Relaxed structures from a DFT study of As on Si's site at the Si core of the basal 90° Shockley partial in SiC (P63mc)

They can include metastable forms and reference structures, such as a clean host or a free molecule. Learned potentials proposed many of the starting structures, and made any amorphous part.

The defect in the dipole's cell (AsC448Si447, charge -1), relaxed in r2SCAN:
896
Lattice="19.5527 -20.1928 -1.5565 17.7566 20.1928 1.5522 0 0 12.3107" pbc="T T T"
Si 8.973 -2.385 -0.185
C 8.889 -5.503 -0.063
C 17.577 -17.965 -0.015
Si 19.369 -17.339 -0.007
C 19.455 -15.447 -0.01
Si 15.943 -14.794 -0.009
Si 21.243 -14.826 -0.012
C 15.975 -12.903 -0.011
C 21.287 -12.921 -0.012
Si 14.211 -12.276 -0.011
Si 19.516 -12.289 -0.011
Si 24.854 -12.311 -0.019
C 14.206 -10.4 -0.013
C 19.522 -10.395 -0.011
C 24.866 -10.398 -0.014
Si 12.432 -9.79 -0.014
Si 17.744 -9.766 -0.011
Si 23.084 -9.756 -0.012
Si 28.433 -9.764 -0.016
C 12.412 -7.915 -0.019
C 17.721 -7.872 -0.011
C 23.077 -7.845 -0.01
C 28.443 -7.835 -0.009
Si 8.884 -7.352 -0.035
Si 14.172 -7.282 -0.013
Si 19.491 -7.24 -0.009
Si 24.858 -7.2 -0.009
Si 30.235 -7.21 -0.016
C 14.131 -5.405 -0.009
C 19.437 -5.35 -0.008
C 24.83 -5.287 -0.004
C 30.262 -5.294 -0.019
Si 10.644 -4.886 -0.019
Si 5.408 -4.811 -0.021
Si 15.875 -4.747 -0.007
Si 21.202 -4.706 -0.009
Si 32.082 -4.693 -0.011
Si 26.619 -4.625 0.03
C 10.652 -3.056 -0.009
C 5.489 -2.925 -0.019
C 15.774 -2.856 0.001
C 21.087 -2.811 -0.011
C 32.162 -2.786 -0.015
Si 13.989 -2.253 0.003
Si 3.788 -2.235 0.01
Si 19.266 -2.197 -0.005
Si 24.641 -2.119 0.016
Si 30.374 -2.118 -0.024
C 13.784 -0.366 0.027
C 19.055 -0.312 -0.002
C 36.01 -0.306 -0.005
C 26.564 -2.69 0.09
C 4.052 -0.345 0.071
Si 5.929 0.246 0.124
Si 11.989 0.229 0.071
Si 27.167 0.544 0.399
Si 9.403 0.206 1.202
C 8.071 -3.027 1.362
Si 25.073 0.531 1.409
C 8.966 2.096 1.413
C 20.231 -17.98 1.532
Si 22.036 -17.364 1.534
C 22.12 -15.465 1.53
C 16.807 -15.431 1.527
Si 23.919 -14.851 1.523
Si 18.585 -14.812 1.527
C 13.329 -12.882 1.529
C 18.628 -12.912 1.528
C 23.957 -12.938 1.522
Si 16.861 -12.282 1.527
Si 22.181 -12.296 1.526
C 11.55 -10.409 1.526
C 16.862 -10.397 1.527
C 22.192 -10.393 1.527
C 27.54 -10.411 1.522
Si 9.775 -9.806 1.523
Si 15.087 -9.776 1.527
Si 20.41 -9.762 1.528
Si 25.76 -9.757 1.525
C 9.765 -7.942 1.511
C 15.064 -7.892 1.525
C 20.392 -7.861 1.529
C 25.763 -7.833 1.529
Si 11.53 -7.324 1.525
Si 16.825 -7.256 1.528
Si 22.168 -7.226 1.529
Si 27.55 -7.192 1.534
C 6.256 -5.456 1.515
C 11.509 -5.463 1.529
C 16.773 -5.37 1.531
C 22.12 -5.331 1.531
C 27.557 -5.271 1.546
Si 8.029 -4.876 1.457
Si 13.242 -4.786 1.529
Si 18.527 -4.726 1.531
Si 23.893 -4.677 1.534
Si 29.384 -4.661 1.533
C 2.887 -2.871 1.541
C 13.168 -2.896 1.541
C 18.414 -2.832 1.535
C 23.776 -2.783 1.537
C 29.451 -2.762 1.534
Si 6.371 -2.356 1.526
Si 11.396 -2.31 1.526
Si 16.611 -2.216 1.541
Si 21.939 -2.175 1.533
Si 33.118 -2.176 1.529
C 21.691 -0.292 1.531
C 33.365 -0.286 1.504
Si 19.891 0.329 1.541
Si 35.163 0.339 1.523
Si 29.93 0.403 1.536
C 19.721 2.222 1.542
C 24.906 2.384 1.549
Si 5.178 2.796 1.542
Si 10.75 2.757 1.516
Si 16.151 2.821 1.545
Si 21.464 2.866 1.54
Si 31.857 2.895 1.54
C 5.248 4.698 1.536
C 10.688 4.659 1.531
C 16.067 4.712 1.542
C 21.396 4.751 1.544
C 31.923 4.781 1.544
Si 7.055 5.307 1.51
Si 12.468 5.314 1.539
Si 17.837 5.355 1.542
Si 28.427 5.456 1.547
C 7.08 7.229 1.527
C 12.444 7.225 1.541
C 17.799 7.25 1.543
C 23.119 7.284 1.547
C 28.428 7.322 1.543
Si 10.654 7.852 1.538
Si 16.013 7.869 1.543
Si 21.342 7.888 1.544
Si 26.654 7.917 1.549
C 10.658 9.77 1.542
C 16.007 9.763 1.544
C 21.329 9.766 1.542
C 26.645 9.777 1.538
Si 14.229 10.4 1.544
Si 19.558 10.397 1.543
Si 24.869 10.384 1.54
C 14.252 12.306 1.546
C 19.572 12.287 1.544
C 24.866 12.251 1.535
Si 16.041 12.929 1.546
Si 21.347 12.9 1.542
C 16.096 14.822 1.549
C 21.389 14.781 1.543
Si 17.891 15.45 1.549
Si 27.657 -2.094 1.609
C 11.154 -0.421 1.592
C 1.342 -0.316 1.551
C 16.391 -0.331 1.558
Si 3.149 0.306 1.569
Si 14.569 0.285 1.583
C 3.352 2.194 1.551
C 14.38 2.178 1.55
C 30.082 2.29 1.555
Si 26.658 2.994 1.605
C 26.664 4.847 1.572
Si 23.147 5.406 1.551
C 18.003 17.345 1.555
Si 16.255 17.995 1.553
C 28.158 -0.242 1.744
C 6.744 -0.522 1.759
C 8.276 -0.527 2.472
Si 8.807 -2.356 2.905
Si 8.883 -7.339 3.045
C 8.878 -5.479 3.02
Si 10.618 -4.831 3.049
Si 24.684 -2.12 3.045
C 30.821 -0.252 3.016
C 24.405 -0.237 3.003
Si 7.939 2.72 2.973
C 7.954 4.642 3.026
C 17.574 -17.965 3.065
Si 19.363 -17.342 3.066
C 19.453 -15.447 3.067
Si 15.951 -14.785 3.066
Si 21.242 -14.822 3.067
C 15.981 -12.897 3.068
C 21.286 -12.919 3.065
Si 14.213 -12.278 3.069
Si 19.515 -12.288 3.067
Si 24.856 -12.313 3.059
C 14.208 -10.404 3.067
C 19.522 -10.394 3.067
C 24.868 -10.4 3.064
Si 12.434 -9.795 3.064
Si 17.743 -9.766 3.067
Si 23.085 -9.757 3.066
Si 28.433 -9.763 3.063
C 12.419 -7.926 3.059
C 17.72 -7.873 3.067
C 23.077 -7.845 3.067
C 28.444 -7.836 3.072
Si 14.174 -7.283 3.063
Si 19.49 -7.242 3.068
Si 24.859 -7.201 3.068
Si 30.235 -7.21 3.074
C 14.133 -5.406 3.064
C 19.435 -5.351 3.07
C 24.832 -5.29 3.069
C 30.264 -5.294 3.083
Si 5.409 -4.817 3.065
Si 15.875 -4.746 3.07
Si 21.2 -4.708 3.07
Si 32.088 -4.701 3.073
Si 26.622 -4.624 3.076
C 5.495 -2.94 3.073
C 10.575 -2.936 3.056
C 15.771 -2.853 3.078
C 21.081 -2.815 3.071
C 32.181 -2.806 3.078
C 26.572 -2.692 3.079
Si 3.783 -2.246 3.081
Si 13.98 -2.247 3.085
Si 19.264 -2.198 3.075
Si 30.412 -2.114 3.071
C 3.971 -0.35 3.111
C 13.699 -0.366 3.14
C 19.045 -0.314 3.073
C 35.999 -0.302 3.076
Si 5.762 0.243 3.145
Si 0.503 0.325 3.095
Si 17.246 0.312 3.086
Si 22.55 0.361 3.051
Si 32.563 0.364 3.051
C 6.066 2.132 3.067
C 11.661 2.119 3.086
C 17.068 2.205 3.082
C 22.35 2.248 3.08
C 32.708 2.256 3.074
C 27.521 2.374 3.145
Si 13.451 2.782 3.09
Si 18.822 2.844 3.079
Si 24.067 2.932 3.1
Si 34.487 2.874 3.078
Si 29.274 2.994 3.09
C 13.377 4.68 3.08
C 18.741 4.731 3.08
C 24.03 4.803 3.099
C 29.301 4.849 3.082
Si 9.757 5.277 3.065
Si 15.156 5.334 3.082
Si 20.5 5.375 3.082
Si 25.783 5.444 3.106
Si 31.074 5.436 3.083
C 9.759 7.206 3.075
C 15.123 7.238 3.082
C 20.463 7.263 3.083
C 25.771 7.311 3.091
Si 7.978 7.861 3.07
Si 13.333 7.858 3.082
Si 18.683 7.878 3.082
Si 23.996 7.904 3.086
Si 29.315 7.919 3.082
C 13.333 9.765 3.083
C 18.673 9.765 3.082
C 23.984 9.771 3.079
Si 11.554 10.416 3.081
Si 16.899 10.399 3.082
Si 22.212 10.391 3.081
C 11.57 12.339 3.085
C 16.919 12.296 3.084
C 22.217 12.271 3.08
Si 13.367 12.948 3.084
Si 18.7 12.919 3.084
Si 23.991 12.869 3.073
C 13.413 14.848 3.085
C 18.753 14.807 3.087
Si 20.538 15.429 3.084
Si 15.223 15.465 3.087
C 15.328 17.362 3.089
Si 18.909 17.982 3.094
Si 11.819 0.22 3.187
Si 27.88 0.564 3.447
Si 8.336 0.215 4.295
C 8.056 -3.006 4.496
Si 29.967 0.537 4.47
C 8.795 2.081 4.503
C 20.227 -17.977 4.607
Si 22.035 -17.357 4.612
C 22.119 -15.463 4.604
C 16.806 -15.434 4.606
Si 23.917 -14.852 4.597
Si 18.587 -14.809 4.608
C 13.327 -12.889 4.608
C 18.628 -12.911 4.606
C 23.956 -12.938 4.598
Si 16.862 -12.281 4.607
Si 22.181 -12.296 4.603
C 11.551 -10.41 4.603
C 16.861 -10.395 4.606
C 22.192 -10.394 4.605
C 27.54 -10.411 4.599
Si 9.775 -9.808 4.598
Si 15.087 -9.774 4.604
Si 20.41 -9.761 4.606
Si 25.761 -9.755 4.603
C 9.766 -7.944 4.583
C 15.063 -7.89 4.604
C 20.393 -7.859 4.606
C 25.762 -7.832 4.607
Si 11.529 -7.322 4.589
Si 16.825 -7.256 4.606
Si 22.171 -7.223 4.607
Si 27.547 -7.184 4.611
C 6.257 -5.462 4.597
C 11.507 -5.458 4.582
C 16.772 -5.37 4.609
C 22.126 -5.324 4.608
C 27.538 -5.252 4.622
Si 8.02 -4.867 4.556
Si 13.249 -4.798 4.603
Si 18.527 -4.726 4.61
Si 23.904 -4.67 4.606
Si 29.341 -4.614 4.608
C 2.89 -2.866 4.621
C 13.182 -2.918 4.613
C 18.412 -2.833 4.613
C 23.811 -2.766 4.6
C 29.339 -2.639 4.605
Si 11.415 -2.364 4.626
Si 6.375 -2.297 4.609
Si 16.612 -2.216 4.617
Si 21.95 -2.172 4.603
Si 33.127 -2.174 4.608
C 1.358 -0.318 4.642
C 16.405 -0.33 4.624
C 21.692 -0.293 4.581
C 33.36 -0.283 4.606
Si 14.595 0.287 4.641
Si 19.89 0.328 4.602
Si 35.16 0.341 4.619
Si 25.109 0.391 4.599
C 3.365 2.19 4.635
C 14.396 2.18 4.623
C 19.717 2.22 4.616
C 24.951 2.288 4.63
C 30.14 2.387 4.616
Si 10.68 2.684 4.598
Si 5.199 2.784 4.63
Si 16.159 2.824 4.621
Si 21.459 2.866 4.617
Si 31.893 2.938 4.618
C 10.654 4.619 4.61
C 5.256 4.688 4.616
C 16.072 4.714 4.62
C 21.393 4.752 4.62
C 26.663 4.836 4.647
C 31.941 4.809 4.619
Si 7.061 5.292 4.588
Si 12.451 5.294 4.617
Si 17.84 5.357 4.62
Si 23.14 5.417 4.626
Si 28.429 5.449 4.631
C 7.082 7.221 4.605
C 12.437 7.214 4.618
C 17.8 7.252 4.621
C 23.116 7.291 4.624
C 28.429 7.317 4.623
Si 10.653 7.852 4.615
Si 16.014 7.87 4.62
Si 21.34 7.891 4.622
Si 26.654 7.915 4.626
C 10.658 9.77 4.619
C 16.008 9.764 4.621
C 21.328 9.767 4.62
C 26.645 9.775 4.616
Si 14.23 10.403 4.621
Si 19.557 10.397 4.621
Si 24.87 10.386 4.617
C 14.252 12.309 4.623
C 19.571 12.286 4.622
C 24.867 12.256 4.612
Si 16.041 12.93 4.623
Si 21.346 12.899 4.62
C 16.096 14.823 4.626
C 21.388 14.779 4.621
Si 17.891 15.452 4.626
C 18.002 17.349 4.632
Si 16.252 17.997 4.63
Si 27.385 -2.069 4.669
C 6.591 -0.402 4.688
Si 3.176 0.3 4.666
Si 26.664 2.977 4.666
C 11.024 -0.534 4.836
C 26.887 -0.235 4.794
C 9.482 -0.554 5.513
Si 8.973 -2.385 5.97
C 17.576 -17.965 6.141
Si 19.369 -17.339 6.149
C 19.455 -15.447 6.145
Si 15.945 -14.793 6.146
Si 21.243 -14.826 6.143
C 15.975 -12.902 6.144
C 21.287 -12.921 6.143
Si 14.211 -12.274 6.144
Si 19.516 -12.289 6.144
Si 24.854 -12.311 6.136
C 14.206 -10.4 6.143
C 19.522 -10.395 6.144
C 24.866 -10.398 6.141
Si 12.432 -9.789 6.141
Si 17.744 -9.766 6.145
Si 23.084 -9.756 6.143
Si 28.433 -9.764 6.139
C 12.412 -7.915 6.136
C 17.721 -7.872 6.145
C 23.077 -7.845 6.145
C 28.443 -7.835 6.146
Si 8.884 -7.352 6.12
Si 14.172 -7.282 6.143
Si 19.491 -7.24 6.146
Si 24.858 -7.2 6.146
Si 30.235 -7.21 6.138
C 8.889 -5.503 6.092
C 14.131 -5.405 6.146
C 19.437 -5.35 6.148
C 30.262 -5.294 6.135
Si 10.644 -4.886 6.136
Si 5.408 -4.811 6.134
Si 15.875 -4.747 6.149
Si 21.202 -4.706 6.146
Si 32.082 -4.693 6.144
C 10.652 -3.056 6.146
C 5.489 -2.925 6.137
C 21.087 -2.81 6.145
C 32.163 -2.787 6.139
Si 30.376 -2.112 6.124
C 24.234 -0.26 6.105
C 30.644 -0.22 6.076
Si 22.488 0.352 6.129
Si 32.505 0.375 6.125
C 11.687 2.121 6.142
Si 7.949 2.721 6.09
C 7.957 4.644 6.126
Si 9.758 5.281 6.145
Si 7.978 7.861 6.147
C 24.83 -5.288 6.151
Si 26.62 -4.626 6.18
C 15.774 -2.856 6.156
C 26.565 -2.694 6.238
Si 13.989 -2.253 6.159
Si 3.788 -2.235 6.166
Si 19.267 -2.197 6.15
Si 24.644 -2.116 6.168
C 13.784 -0.366 6.183
C 4.052 -0.345 6.227
C 19.055 -0.312 6.153
C 36.009 -0.305 6.151
Si 11.989 0.229 6.226
Si 0.496 0.326 6.166
Si 17.24 0.311 6.166
C 6.098 2.141 6.184
C 17.066 2.204 6.162
C 22.34 2.247 6.151
C 32.699 2.255 6.153
C 27.514 2.359 6.22
Si 13.463 2.794 6.153
Si 18.822 2.841 6.159
Si 24.059 2.935 6.15
Si 34.481 2.865 6.154
Si 29.274 2.955 6.167
C 13.382 4.687 6.156
C 18.74 4.729 6.159
C 24.028 4.804 6.158
C 29.293 4.824 6.167
Si 15.159 5.337 6.157
Si 20.5 5.373 6.16
Si 25.784 5.446 6.177
Si 31.067 5.422 6.158
C 9.76 7.209 6.152
C 15.124 7.239 6.158
C 20.464 7.262 6.161
C 25.771 7.312 6.167
Si 13.334 7.858 6.156
Si 18.683 7.878 6.16
Si 23.995 7.905 6.163
Si 29.315 7.92 6.159
C 13.334 9.763 6.158
C 18.673 9.765 6.16
C 23.984 9.771 6.157
Si 11.555 10.411 6.158
Si 16.899 10.398 6.16
Si 22.212 10.391 6.158
C 11.575 12.329 6.162
C 16.919 12.296 6.162
C 22.217 12.27 6.158
Si 13.369 12.946 6.164
Si 18.7 12.919 6.161
Si 23.991 12.867 6.152
C 13.418 14.845 6.167
C 18.753 14.808 6.164
Si 20.539 15.431 6.163
Si 15.225 15.465 6.166
C 15.333 17.363 6.169
Si 18.912 17.982 6.175
Si 5.929 0.246 6.279
Si 27.157 0.546 6.503
Si 9.403 0.206 7.357
C 8.071 -3.027 7.518
Si 8.029 -4.876 7.612
Si 25.078 0.529 7.56
C 8.966 2.096 7.568
C 20.23 -17.98 7.688
Si 22.036 -17.363 7.69
C 22.12 -15.465 7.685
C 16.807 -15.431 7.683
Si 23.919 -14.851 7.678
Si 18.585 -14.811 7.682
C 13.33 -12.879 7.684
C 18.628 -12.912 7.683
C 23.957 -12.938 7.677
Si 16.861 -12.283 7.683
Si 22.181 -12.296 7.681
C 11.551 -10.408 7.681
C 16.862 -10.397 7.683
C 22.192 -10.393 7.682
C 27.54 -10.411 7.678
Si 9.774 -9.806 7.678
Si 15.087 -9.776 7.682
Si 20.41 -9.761 7.683
Si 25.76 -9.757 7.68
C 9.765 -7.942 7.666
C 15.064 -7.892 7.681
C 20.392 -7.861 7.684
C 25.763 -7.833 7.684
Si 11.53 -7.324 7.681
Si 16.825 -7.256 7.684
Si 22.168 -7.226 7.684
Si 27.55 -7.192 7.689
C 6.256 -5.456 7.671
C 11.509 -5.463 7.684
C 16.773 -5.37 7.687
C 22.12 -5.33 7.686
C 27.557 -5.271 7.7
Si 13.242 -4.786 7.684
Si 18.528 -4.726 7.687
Si 23.894 -4.676 7.688
Si 29.386 -4.663 7.686
C 2.887 -2.871 7.697
C 13.168 -2.896 7.697
C 18.414 -2.832 7.69
C 23.778 -2.781 7.692
C 29.451 -2.764 7.687
Si 6.371 -2.356 7.681
Si 11.396 -2.31 7.681
Si 16.611 -2.216 7.697
Si 21.94 -2.174 7.688
Si 33.117 -2.177 7.682
Si 27.651 -2.117 7.749
C 11.154 -0.421 7.747
C 1.341 -0.316 7.706
C 16.391 -0.331 7.714
C 21.692 -0.291 7.686
C 33.36 -0.287 7.658
Si 3.149 0.306 7.725
Si 14.569 0.285 7.738
Si 19.892 0.33 7.696
Si 35.16 0.338 7.679
Si 29.956 0.411 7.666
C 3.352 2.194 7.706
C 14.38 2.178 7.705
C 19.721 2.222 7.697
C 30.083 2.296 7.706
C 24.904 2.383 7.703
Si 5.177 2.796 7.698
Si 10.75 2.757 7.671
Si 16.151 2.821 7.701
Si 21.464 2.867 7.694
Si 31.862 2.898 7.689
Si 26.647 3 7.737
C 5.248 4.698 7.692
C 10.688 4.659 7.686
C 16.067 4.712 7.698
C 21.396 4.751 7.7
C 26.666 4.85 7.728
C 31.925 4.783 7.699
Si 7.055 5.307 7.665
Si 12.468 5.314 7.694
Si 17.837 5.355 7.698
Si 23.147 5.406 7.705
Si 28.428 5.46 7.698
C 7.08 7.229 7.682
C 12.444 7.225 7.696
C 17.799 7.25 7.698
C 23.119 7.284 7.702
C 28.429 7.324 7.699
Si 10.654 7.852 7.693
Si 16.013 7.869 7.698
Si 21.342 7.888 7.699
Si 26.654 7.917 7.703
C 10.658 9.77 7.697
C 16.007 9.763 7.699
C 21.329 9.766 7.697
C 26.645 9.778 7.693
Si 14.229 10.4 7.699
Si 19.558 10.397 7.698
Si 24.869 10.384 7.695
C 14.252 12.306 7.701
C 19.572 12.287 7.7
C 24.866 12.251 7.69
Si 16.041 12.929 7.701
Si 21.347 12.9 7.697
C 16.096 14.822 7.704
C 21.389 14.781 7.698
Si 17.891 15.45 7.704
C 18.003 17.345 7.711
Si 16.255 17.995 7.708
C 28.177 -0.252 7.845
C 6.744 -0.522 7.914
C 8.276 -0.527 8.628
Si 8.807 -2.356 9.061
Si 7.939 2.72 9.128
C 17.573 -17.965 9.22
Si 19.363 -17.342 9.221
C 19.453 -15.447 9.223
Si 15.951 -14.787 9.222
Si 21.242 -14.822 9.223
C 15.98 -12.899 9.223
C 21.286 -12.919 9.22
Si 14.213 -12.277 9.225
Si 19.515 -12.288 9.222
Si 24.856 -12.313 9.214
C 14.208 -10.403 9.222
C 19.522 -10.394 9.222
C 24.868 -10.4 9.219
Si 12.434 -9.794 9.22
Si 17.743 -9.766 9.222
Si 23.085 -9.757 9.221
Si 28.433 -9.764 9.219
C 12.419 -7.926 9.214
C 17.72 -7.873 9.223
C 23.077 -7.845 9.223
C 28.443 -7.835 9.227
Si 8.883 -7.339 9.2
Si 14.174 -7.283 9.218
Si 19.49 -7.242 9.223
Si 24.859 -7.201 9.223
Si 30.236 -7.211 9.229
C 8.878 -5.479 9.175
C 14.133 -5.406 9.219
C 19.436 -5.351 9.226
C 24.833 -5.289 9.225
C 30.264 -5.295 9.237
Si 5.409 -4.817 9.22
Si 10.618 -4.83 9.204
Si 15.875 -4.746 9.226
Si 21.2 -4.707 9.225
Si 32.088 -4.702 9.229
Si 26.623 -4.628 9.229
C 5.495 -2.94 9.228
C 10.575 -2.936 9.211
C 15.771 -2.853 9.233
C 21.082 -2.815 9.226
C 32.179 -2.806 9.233
C 26.575 -2.688 9.233
Si 3.783 -2.246 9.236
Si 13.98 -2.247 9.241
Si 19.264 -2.198 9.23
Si 24.682 -2.119 9.199
Si 30.41 -2.123 9.225
C 19.045 -0.314 9.228
C 35.997 -0.302 9.231
C 24.409 -0.236 9.159
C 30.807 -0.25 9.174
Si 17.246 0.312 9.241
Si 22.549 0.362 9.206
Si 32.567 0.364 9.203
C 6.066 2.132 9.223
C 11.661 2.119 9.242
C 17.068 2.205 9.237
C 22.35 2.248 9.235
C 32.706 2.257 9.229
Si 13.451 2.782 9.245
Si 18.822 2.844 9.234
Si 34.488 2.875 9.233
Si 29.295 3.016 9.235
C 7.954 4.642 9.182
C 13.377 4.68 9.236
C 18.741 4.731 9.236
C 29.303 4.858 9.238
Si 9.757 5.277 9.22
Si 15.156 5.334 9.238
Si 20.5 5.375 9.237
Si 31.079 5.442 9.237
C 9.759 7.207 9.231
C 15.123 7.238 9.237
C 20.463 7.263 9.238
C 25.772 7.312 9.246
Si 7.978 7.861 9.225
Si 13.333 7.858 9.237
Si 18.683 7.878 9.237
Si 23.995 7.905 9.241
Si 29.315 7.921 9.238
C 13.333 9.765 9.238
C 18.673 9.765 9.237
C 23.984 9.771 9.235
Si 11.554 10.416 9.236
Si 16.899 10.399 9.238
Si 22.212 10.391 9.236
C 11.57 12.338 9.239
C 16.919 12.296 9.24
C 22.217 12.271 9.235
Si 13.367 12.948 9.239
Si 18.7 12.919 9.239
Si 23.991 12.869 9.228
C 13.413 14.847 9.24
C 18.753 14.807 9.242
Si 20.538 15.429 9.24
Si 15.222 15.465 9.242
C 15.327 17.362 9.244
Si 18.909 17.982 9.25
C 3.971 -0.35 9.266
C 13.699 -0.366 9.295
Si 5.762 0.243 9.3
Si 11.819 0.22 9.342
Si 0.502 0.325 9.251
C 27.52 2.421 9.304
Si 24.065 2.934 9.253
C 24.03 4.803 9.254
Si 25.782 5.446 9.261
As 27.913 0.562 9.604
Si 8.336 0.215 10.45
Si 30.037 0.541 10.646
C 9.766 -7.944 10.739
Si 11.529 -7.322 10.744
C 11.507 -5.458 10.737
Si 8.02 -4.867 10.711
C 8.056 -3.006 10.651
C 21.692 -0.293 10.736
C 8.795 2.081 10.658
Si 7.061 5.292 10.743
C 20.228 -17.977 10.762
Si 22.035 -17.357 10.768
C 22.119 -15.463 10.759
C 16.805 -15.434 10.762
Si 23.918 -14.852 10.752
Si 18.586 -14.809 10.764
C 13.326 -12.891 10.764
C 18.627 -12.911 10.762
C 23.956 -12.938 10.753
Si 16.861 -12.282 10.763
Si 22.181 -12.296 10.758
C 11.551 -10.41 10.759
C 16.861 -10.396 10.761
C 22.192 -10.394 10.76
C 27.54 -10.411 10.755
Si 9.775 -9.808 10.754
Si 15.087 -9.774 10.76
Si 20.41 -9.761 10.761
Si 25.761 -9.755 10.758
C 15.063 -7.89 10.759
C 20.394 -7.859 10.762
C 25.762 -7.831 10.762
Si 16.825 -7.256 10.761
Si 22.171 -7.223 10.762
Si 27.546 -7.185 10.767
C 6.257 -5.462 10.752
C 16.772 -5.37 10.764
C 22.126 -5.324 10.763
C 27.537 -5.25 10.779
Si 13.248 -4.798 10.758
Si 18.527 -4.726 10.765
Si 23.904 -4.67 10.762
Si 29.343 -4.621 10.765
C 2.89 -2.866 10.776
C 13.182 -2.918 10.768
C 18.412 -2.833 10.768
C 23.811 -2.766 10.755
C 29.34 -2.643 10.762
Si 11.415 -2.364 10.781
Si 6.375 -2.297 10.764
Si 16.612 -2.216 10.772
Si 21.95 -2.172 10.759
Si 33.126 -2.175 10.764
Si 27.391 -2.097 10.832
C 6.591 -0.402 10.843
C 1.358 -0.318 10.797
C 16.405 -0.33 10.779
C 33.356 -0.282 10.762
Si 3.176 0.3 10.821
Si 14.594 0.287 10.796
Si 19.89 0.328 10.757
Si 35.16 0.342 10.775
Si 25.091 0.397 10.762
C 3.365 2.19 10.79
C 14.396 2.18 10.778
C 19.717 2.22 10.771
C 24.95 2.289 10.786
C 30.131 2.38 10.77
Si 10.68 2.684 10.754
Si 5.199 2.784 10.785
Si 16.159 2.824 10.776
Si 21.459 2.867 10.772
Si 31.896 2.939 10.774
Si 26.652 2.991 10.844
C 10.654 4.619 10.766
C 5.256 4.688 10.771
C 16.072 4.714 10.775
C 21.393 4.752 10.776
C 26.663 4.842 10.804
C 31.937 4.807 10.774
Si 12.451 5.294 10.772
Si 17.84 5.357 10.775
Si 23.14 5.417 10.781
Si 28.43 5.453 10.79
C 7.082 7.221 10.76
C 12.436 7.214 10.773
C 17.8 7.252 10.776
C 23.116 7.291 10.779
C 28.429 7.319 10.779
Si 10.653 7.852 10.77
Si 16.014 7.87 10.775
Si 21.34 7.891 10.777
Si 26.654 7.916 10.782
C 10.658 9.77 10.774
C 16.008 9.764 10.776
C 21.328 9.767 10.775
C 26.645 9.776 10.771
Si 14.23 10.403 10.776
Si 19.557 10.397 10.776
Si 24.87 10.386 10.772
C 14.252 12.309 10.778
C 19.571 12.286 10.777
C 24.867 12.256 10.767
Si 16.041 12.93 10.779
Si 21.346 12.899 10.775
C 16.095 14.823 10.781
C 21.388 14.779 10.776
Si 17.891 15.452 10.782
C 18.002 17.349 10.788
Si 16.251 17.997 10.785
C 11.024 -0.534 10.991
C 26.872 -0.252 10.984
C 9.482 -0.554 11.668
C 30.636 -0.222 12.242
Si 7.949 2.721 12.245
C 24.231 -0.263 12.263
Si 0.496 0.326 12.321
Si 17.24 0.311 12.322
Si 22.485 0.352 12.286
Si 32.513 0.378 12.29
C 6.098 2.141 12.339
C 11.687 2.121 12.297
C 17.066 2.204 12.318
C 22.34 2.247 12.307
C 32.696 2.257 12.309
Si 13.463 2.794 12.309
Si 18.822 2.841 12.314
Si 24.058 2.936 12.311
Si 34.481 2.866 12.311
Si 29.271 2.952 12.337
C 7.957 4.644 12.281
C 13.382 4.687 12.311
C 18.74 4.729 12.314
C 24.028 4.805 12.313
C 29.293 4.82 12.322
Si 9.758 5.281 12.3
Si 15.159 5.337 12.312
Si 20.5 5.373 12.315
Si 25.783 5.448 12.339
Si 31.066 5.421 12.317
C 9.76 7.209 12.308
C 15.124 7.239 12.314
C 20.464 7.262 12.316
C 25.77 7.313 12.323
Si 7.978 7.861 12.302
Si 13.334 7.858 12.311
Si 18.683 7.878 12.315
Si 23.995 7.905 12.318
Si 29.315 7.92 12.316
C 13.334 9.763 12.313
C 18.673 9.765 12.315
C 23.984 9.771 12.312
Si 11.555 10.411 12.314
Si 16.899 10.398 12.316
Si 22.212 10.391 12.314
C 11.575 12.329 12.318
C 16.919 12.296 12.317
C 22.217 12.27 12.313
Si 13.369 12.946 12.319
Si 18.7 12.919 12.317
Si 23.991 12.867 12.308
C 13.417 14.845 12.323
C 18.753 14.808 12.319
Si 20.539 15.431 12.318
Si 15.225 15.466 12.321
C 15.332 17.363 12.325
Si 18.912 17.982 12.33
C 27.512 2.354 12.378
